1. amorphous InGaZnO4, O atom (bonded to 1 In and 3 Zn; 3.61 Å from the defect) at an O vacancy holding one H (charge -1; as H on metal; the missing O was bonded to 2 Ga and 1 Zn; nearest metals Ga at 1.6 Å, Zn at 1.6 Å, Ga at 1.9 Å, Zn at 3.6 Å and Ga at 3.8 Å): HSE06 on r2SCAN geometries (remark: such values missed their lab check; a learned potential made the glass; metals trap two of the electrons, and in HSE06 such forms are almost never as stable as charge +1; includes a lasting rearrangement of the glass) oxygen-17 quadrupolar coupling C_Q 0.89 MHz